Within r2SCAN meta-GGA, Mg$_{4}$WRh$_{5}$ [P4/mmm, no. 123] is found to have a mean Bader basin volume (Mg) of 5.1 Å³, a mean Bader basin volume (W) of 14.5 Å³ and a mean Bader basin volume (Rh) of 22.4 Å³. Within r2SCAN meta-GGA, K$_{3}$CuO$_{3}$ [P$\bar{1}$, no. 2] is found to have a mean Bader basin volume (K) of 19.4 Å³, a mean Bader basin volume (Cu) of 12.2 Å³ and a mean Bader basin volume (O) of 16.1 Å³. Within r2SCAN meta-GGA, AcTc$_{2}$O$_{8}$I [P$\bar{3}$m1, no. 164] is found to have a mean Bader basin volume (Ac) of 23.0 Å³, a mean Bader basin volume (Tc) of 11.5 Å³, a mean Bader basin volume (O) of 18.9 Å³ and a mean Bader basin volume (I) of 54.1 Å³. BaYInO$_{4}$ [P2$_{1}$/c, no. 14] was studied in r2SCAN meta-GGA, where its mean Bader basin volume (Ba) equals 23.7 Å³, its mean Bader basin volume (Y) equals 13.0 Å³, its mean Bader basin volume (In) equals 11.4 Å³ and its mean Bader basin volume (O) equals 14.8 Å³. Lu-123 (Ba$_{2}$LuCu$_{3}$O$_{7}$) was studied in r2SCAN meta-GGA, where its mean Bader basin volume (Ba) equals 21.7 Å³, its mean Bader basin volume (Lu) equals 11.4 Å³, its mean Bader basin volume (Cu) equals 10.3 Å³ and its mean Bader basin volume (O) equals 12.0 Å³. GeV(BO$_{3}$)$_{2}$ [R$\bar{3}$, no. 148] was studied in r2SCAN+U, where its mean Bader basin volume (Ge) equals 6.0 Å³, its mean Bader basin volume (V) equals 10.1 Å³, its mean Bader basin volume (B) equals 1.4 Å³ and its mean Bader basin volume (O) equals 11.8 Å³. K3LaSi2O7 [P63/mmc] was studied in r2SCAN meta-GGA, where its mean Bader basin volume (K) equals 20.2 Å³, its mean Bader basin volume (La) equals 18.2 Å³, its mean Bader basin volume (Si) equals 2.8 Å³ and its mean Bader basin volume (O) equals 18.0 Å³. Within r2SCAN+U, MnCrV$_{4}$O$_{12}$ [P1, no. 1] is found to have a mean Bader basin volume (Mn) of 9.7 Å³, a mean Bader basin volume (Cr) of 7.8 Å³, a mean Bader basin volume (V) of 7.6 Å³ and a mean Bader basin volume (O) of 15.8 Å³. Within r2SCAN+rVV10, Rb$_{2}$PaI$_{5}$Cl [I4mm, no. 107] is found to have a mean Bader basin volume (Rb) of 33.4 Å³, a mean Bader basin volume (Pa) of 21.5 Å³, a mean Bader basin volume (I) of 52.7 Å³ and a mean Bader basin volume (Cl) of 38.4 Å³. Within r2SCAN meta-GGA, CrRh$_{5}$Zn$_{2}$ [I4/mmm, no. 139] is found to have a mean Bader basin volume (Cr) of 9.6 Å³, a mean Bader basin volume (Rh) of 15.3 Å³ and a mean Bader basin volume (Zn) of 10.8 Å³. BaPtBr$_{4}$ [I$\bar{4}$m2, no. 119] was studied in r2SCAN+rVV10, where its mean Bader basin volume (Ba) equals 26.9 Å³, its mean Bader basin volume (Pt) equals 28.2 Å³ and its mean Bader basin volume (Br) equals 36.9 Å³. Within r2SCAN meta-GGA, Sr$_{3}$AlN$_{3}$ [P6$_{3}$/m, no. 176] is found to have a mean Bader basin volume (Sr) of 19.7 Å³, a mean Bader basin volume (Al) of 6.5 Å³ and a mean Bader basin volume (N) of 23.0 Å³. KGdSiS$_{4}$ [P2$_{1}$, no. 4] was studied in r2SCAN+rVV10, where its mean Bader basin volume (K) equals 21.4 Å³, its mean Bader basin volume (Gd) equals 16.7 Å³, its mean Bader basin volume (Si) equals 5.3 Å³ and its mean Bader basin volume (S) equals 31.8 Å³. Within r2SCAN+rVV10, Sr$_{11}$Cd$_{6}$Sb$_{12}$ [C2/m, no. 12] is found to have a mean Bader basin volume (Sr) of 21.0 Å³, a mean Bader basin volume (Cd) of 24.9 Å³ and a mean Bader basin volume (Sb) of 46.1 Å³. MnCrWO$_{6}$ [P$\bar{1}$, no. 2] was studied in r2SCAN+U, where its mean Bader basin volume (Mn) equals 8.3 Å³, its mean Bader basin volume (Cr) equals 7.5 Å³, its mean Bader basin volume (W) equals 8.4 Å³ and its mean Bader basin volume (O) equals 11.8 Å³. Within r2SCAN meta-GGA, Pd$_{2}$PtGe$_{2}$ [Cmc2$_{1}$, no. 36] is found to have a mean Bader basin volume (Pd) of 16.3 Å³, a mean Bader basin volume (Pt) of 19.7 Å³ and a mean Bader basin volume (Ge) of 13.8 Å³. SrCu$_{2}$Sn [R$\bar{3}$m, no. 166] was studied in r2SCAN meta-GGA, where its mean Bader basin volume (Sr) equals 21.3 Å³, its mean Bader basin volume (Cu) equals 19.5 Å³ and its mean Bader basin volume (Sn) equals 31.0 Å³. BaSr$_{2}$CaPd [P4/mmm, no. 123] was studied in r2SCAN meta-GGA, where its mean Bader basin volume (Ba) equals 53.9 Å³, its mean Bader basin volume (Sr) equals 31.7 Å³, its mean Bader basin volume (Ca) equals 31.1 Å³ and its mean Bader basin volume (Pd) equals 69.2 Å³. C$_{12}$H$_{12}$DyNaO$_{12}$ [C222$_{1}$, no. 20] was studied in r2SCAN+rVV10, where its mean Bader basin volume (Na) equals 8.7 Å³, its mean Bader basin volume (Dy) equals 12.8 Å³, its mean Bader basin volume (H) equals 4.0 Å³, its mean Bader basin volume (C) equals 8.3 Å³ and its mean Bader basin volume (O) equals 16.4 Å³. Within r2SCAN meta-GGA, CaIrAl [Pbcm, no. 57] is found to have a mean Bader basin volume (Ca) of 14.4 Å³, a mean Bader basin volume (Ir) of 36.8 Å³ and a mean Bader basin volume (Al) of 9.5 Å³. Y$_{3}$Au$_{7}$Al$_{4}$ [C2/m, no. 12] was studied in r2SCAN meta-GGA, where its mean Bader basin volume (Y) equals 15.6 Å³, its mean Bader basin volume (Au) equals 27.1 Å³ and its mean Bader basin volume (Al) equals 8.9 Å³. NbP$_{4}$S$_{10}$Cl$_{5}$ [P$\bar{1}$, no. 2] was studied in r2SCAN+rVV10, where its mean Bader basin volume (Nb) equals 11.0 Å³, its mean Bader basin volume (P) equals 10.4 Å³, its mean Bader basin volume (S) equals 29.8 Å³ and its mean Bader basin volume (Cl) equals 29.0 Å³. sodalite-type Na$_{4}$Ga$_{3}$Ge$_{3}$O$_{12}$Cl was studied in r2SCAN meta-GGA, where its mean Bader basin volume (Na) equals 9.6 Å³, its mean Bader basin volume (Ga) equals 9.1 Å³, its mean Bader basin volume (Ge) equals 8.1 Å³, its mean Bader basin volume (O) equals 18.9 Å³ and its mean Bader basin volume (Cl) equals 44.6 Å³. CdZnSe2 [Pnma] was studied in r2SCAN+rVV10, where its mean Bader basin volume (Cd) equals 20.4 Å³, its mean Bader basin volume (Zn) equals 14.6 Å³ and its mean Bader basin volume (Se) equals 31.1 Å³. Within r2SCAN meta-GGA, Y$_{2}$MgAg$_{2}$ [P4/mbm, no. 127] is found to have a mean Bader basin volume (Y) of 17.9 Å³, a mean Bader basin volume (Mg) of 14.6 Å³ and a mean Bader basin volume (Ag) of 35.6 Å³. Ba$_{2}$AlNbO$_{6}$ [R$\bar{3}$m, no. 166] was studied in r2SCAN meta-GGA, where its mean Bader basin volume (Ba) equals 21.7 Å³, its mean Bader basin volume (Al) equals 3.3 Å³, its mean Bader basin volume (Nb) equals 8.8 Å³ and its mean Bader basin volume (O) equals 13.2 Å³. Na3Hg2F8 [C2/m] was studied in r2SCAN meta-GGA, where its mean Bader basin volume (Na) equals 8.1 Å³, its mean Bader basin volume (Hg) equals 17.0 Å³ and its mean Bader basin volume (F) equals 15.7 Å³. Within r2SCAN+rVV10, C$_{16}$H$_{14}$K$_{2}$N$_{6}$O$_{5}$ [C2, no. 5] is found to have a mean Bader basin volume (K) of 20.1 Å³, a mean Bader basin volume (C) of 9.5 Å³, a mean Bader basin volume (O) of 18.2 Å³, a mean Bader basin volume (N) of 12.8 Å³ and a mean Bader basin volume (H) of 5.7 Å³. Ca$_{2}$Ni$_{2}$In [C2/c, no. 15] was studied in r2SCAN meta-GGA, where its mean Bader basin volume (Ca) equals 14.6 Å³, its mean Bader basin volume (Ni) equals 22.8 Å³ and its mean Bader basin volume (In) equals 29.4 Å³. HfZrInC [R3m, no. 160] was studied in r2SCAN meta-GGA, where its mean Bader basin volume (Hf) equals 14.3 Å³, its mean Bader basin volume (Zr) equals 15.1 Å³, its mean Bader basin volume (In) equals 28.2 Å³ and its mean Bader basin volume (C) equals 14.4 Å³. Within r2SCAN+rVV10, meridianiite (MgSO$_{4}$·11H$_{2}$O) is found to have a mean Bader basin volume (Mg) of 4.6 Å³, a mean Bader basin volume (H) of 1.8 Å³, a mean Bader basin volume (S) of 3.6 Å³ and a mean Bader basin volume (O) of 18.9 Å³. Within r2SCAN meta-GGA, BaPdSi [P2$_{1}$/c, no. 14] is found to have a mean Bader basin volume (Ba) of 28.1 Å³, a mean Bader basin volume (Pd) of 25.3 Å³ and a mean Bader basin volume (Si) of 24.1 Å³.